According to PBEsol on HSE06 geometries, the Mn_Ga–Fᵢ complex in gallium nitride (charge -1, spin 2, about Cs symmetry, nucleus: Ga with 4 N at 1.89 to 1.96 Å, 3.23 Å from the atom with the most spin, mean of 2 alike) (remark: the isotropic part lacks core polarization) has a Fermi contact term for ⁶⁹Ga of 12.3 MHz and a b(⁶⁹Ga) (axial hf term, A∥ = a + 2b) of 0.82 MHz.